First-principles data

- (101)-oriented tetragonal RhPdBi₄ surface (P4/mmm, tetragonal), 7.7 Å film: PBEsol γ_surf 0.6 J/m2
- (112̄0)-oriented rhombohedral silver indium selenide surface (R3m, rhombohedral), 6.5 Å film: r2SCAN γ_surf 0.3 J/m2
- (100)-oriented orthorhombic ZrIrP surface (Pnma, orthorhombic), 16.2 Å film: optB88-vdW (remark: doubtful: it includes the strain energy of another functional's geometry) γ_surf 2.8 J/m2
- Sc3IrGa5 (P-62m), (10-10) surface, 22.8 Å film: PET-MAD-S 1.6 (machine-learned potential) γ_surf 1.6 J/m2
- (110)-oriented tetragonal MgNbZn₂ surface (P4/mmm, tetragonal), 8.3 Å film: r2SCAN γ_surf 1.4 J/m2
- CoNi2Al4 (R-3m), (0001) surface, 6.5 Å film: vdW-DF-cx (remark: doubtful: it includes the strain energy of another functional's geometry) γ_surf 2.0 J/m2
- (110)-oriented tetragonal Sc₃Ru₂Ni surface (P4/mmm, tetragonal), 4.5 Å film: PBEsol γ_surf 1.9 J/m2
- (001)-oriented cubic Co₄GaSe₈ surface (F4̄3m, cubic), 15.0 Å film: PET-OMat-S (machine-learned potential) γ_surf 0.3 J/m2
- MgAgSn (F-43m), (110) surface, 9.1 Å film: HSE06 (remark: doubtful: it includes the strain energy of another functional's geometry) γ_surf 0.8 J/m2
- (101̄1)-oriented rhombohedral Pt₇Ag₆ surface (R3̄m, rhombohedral), 13.5 Å film: mBEEF (remark: doubtful: it includes the strain energy of another functional's geometry) γ_surf 1.3 J/m2
- (100)-oriented tetragonal Nb₂TiMoC₄ surface (I4̄m2, tetragonal), 4.4 Å film: HISS (remark: doubtful: it includes the strain energy of another functional's geometry) γ_surf 1.7 J/m2
- (100)-oriented monoclinic MgPb₄Se₅ surface (C2/m, monoclinic), 12.2 Å film: vdW-DF-C09 (remark: doubtful: it includes the strain energy of another functional's geometry) γ_surf 0.6 J/m2